We ran HSE06-D3(BJ)//r2SCAN+rVV10 on the reaction H* + H* → H2(g) (recombinative desorption) at the two atoms of one dimer (Ge-H and Ge-H) on H-terminated Si(001)-(2×1) (cell cross-section 2.36 nm² parallel to the surface) (remark: not checked against measurements) and found that its ΔE_rxn (separated products) is 1.54 eV, its reaction energy to the adsorbed products, before desorption is 1.44 eV and its E_des of the gaseous product is 0.09 eV.
When the reaction Ti(N(CH3)2)2(NH3)Cl* → Ti(N(CH3)2)2(NH3)* + Cl* on N/Ti-terminated TiN(100) is calculated with r2SCAN+rVV10//rev-vdW-DF2 (remark: this method puts whole depositions too far uphill), the energy change of the surface reaction, each species adsorbed on its own is 0.83 eV.
We ran rev-vdW-DF2 on the reaction SiH4* → SiH3* + H* on Si-terminated CoSi2(111) precovered with 16.1 Si per nm² (1.12 nm² cell) (remark: not checked against measurements) and found that its energy change of the surface reaction, each species adsorbed on its own is -0.90 eV.
We ran r2SCAN+rVV10//rev-vdW-DF2 on CH3O* → CH3* + O* on Ru(10-11) (remark: not checked against measurements) and found that its energy change of the surface reaction, each species adsorbed on its own is -1.10 eV.
We ran r2SCAN+rVV10//rev-vdW-DF2 on SiBr2Cl* → SiBr2* + Cl* on the Si-terminated NbSi2(10-12) surface (remark: not checked against measurements) and found that its energy change of the surface reaction, each species adsorbed on its own is -0.43 eV.
We ran r2SCAN+rVV10//rev-vdW-DF2 on CH3NCH2O* → CH3NCHO* + H* on Cu(111) (remark: not checked against measurements) and found that its energy change of the surface reaction, each species adsorbed on its own is -0.74 eV.
We ran optB88-vdW//rev-vdW-DF2 on the Al(CH3)F2* fragmentation step giving AlF2* + CH3* on an Mo(110) slab (remark: this method puts whole depositions too far uphill) and found that its energy change of the surface reaction, each species adsorbed on its own is -0.17 eV.
When the ligand transfer F* + GeCl4 → Cl* + GeFCl3, which hands Cl to a top Ga atom (originally bonded to 3 F and 2 O) on β-Ga2O3(010) slab with a fluorinated surface holding 11.6 F per nm² (simulation cell with a 1.37 nm² cross-section parallel to the surface) is calculated with r2SCAN+rVV10 (remark: not checked against measurements; the ligand ends on another atom; the surface is metastable, as it has a lower form), the reaction energy from the separated reactants to the separated products is -0.25 eV and the desorption energy (E_des) of the gas-phase product is 0.35 eV.
When CH2NHC* → CHNHC* + H* on Ir(111) is calculated with rev-vdW-DF2 (remark: not checked against measurements), the energy change of the surface reaction, each species adsorbed on its own is 0.14 eV.
We ran rev-vdW-DF2 on Al(CH3)Cl(a) → Al(CH3)(a) + Cl(a) on IrAl(110)-Al/Ir (remark: this method puts whole depositions too far uphill) and found that its energy change of the surface reaction, each species adsorbed on its own is 0.10 eV.
When the formation of CH2C* and H* from adsorbed CH2CH on (010)-oriented ScSi with Sc/Si surface termination (Miller indices for c < a < b) is calculated with rev-vdW-DF2 (remark: not checked against measurements), the energy change of the surface reaction, each species adsorbed on its own is 0.12 eV.
When the reaction Ta((CH3)3CNH)(NH)* → Ta((CH3)3CN)(NH)* + H* on N-terminated ε-TaN(10-11) is calculated with optB88-vdW//rev-vdW-DF2 (remark: this method puts whole depositions too far uphill), the energy change of the surface reaction, each species adsorbed on its own is -0.85 eV.
We ran r2SCAN+rVV10 on the reaction O-[C4H12NSi]* + RuCp2 → O-Ru(C5H5)* + [C4H12NSi]C5H5 (RuCp2 = bis(cyclopentadienyl)ruthenium) at a full inhibitor layer of bis(dimethylamino)dimethylsilane (bound by SiMe2(NMe2)2 + H* → SiC4H12N* + C2H7N; 0.7 per nm²) on methylated amorphous SiO2 (a model of SiOCH), with 2.8 Si-CH3 and 1.4 OH per nm² (1.45 nm² cell) (remark: not checked against measurements; one patch of a glass that a learned potential made; the slab may have a lower form) and found that its reaction energy to the adsorbed products, relative to the separated reactants is 2.39 eV and its reaction energy from the separated reactants to the separated products is 3.67 eV.
We ran r2SCAN+rVV10//rev-vdW-DF2 on the reaction chd* → cyclo[CH2CHCHCHCHCH]* + H* on Al-terminated RuAl(100) (chd: 1,3-cyclohexadiene) (remark: not checked against measurements) and found that its energy change of the surface reaction, each species adsorbed on its own is 0.38 eV.
We ran r2SCAN+rVV10//rev-vdW-DF2 on SiCl2CH2CHCH2(ads) → SiClCH2CHCH2(ads) + Cl(ads) on Si-terminated RhSi(011) (MnP type, axes b < a < c) (remark: not checked against measurements) and found that its energy change of the surface reaction, each species adsorbed on its own is -0.42 eV.
When the reaction CH3* + H* → CH4(g) (recombinative desorption) at two bonded surface atoms (Ga-CH3 and N-H) on otherwise clean In0.25Ga0.75N(10-10) surface (cell cross-section 1.39 nm² parallel to the surface) is calculated with RPBE//r2SCAN+rVV10 (remark: not checked against measurements; one random arrangement of the alloy), the ΔE_rxn (separated products) is 1.07 eV, the reaction energy to the adsorbed products, before desorption is 1.19 eV and the E_des of the gaseous product is -0.12 eV.